{"formula": "Bi1 Se4 Tl5 (110) surface", "sg": "C2/m", "case": "8.3 Å thick", "xc": "r2SCAN meta-GGA", "EA [eV]": 3.04}
{"formula": "Nb2 Pd1 S6", "sg": "C2/m", "case": "bismuth dopant on a sulfur site (Bi_S) (site 2 of 3), substitution level 1/18", "xc": "mBEEF", "density of electronic states g(E) within roughly 0.4 eV on either side of the Fermi level [states/eV per atom]": 0.254}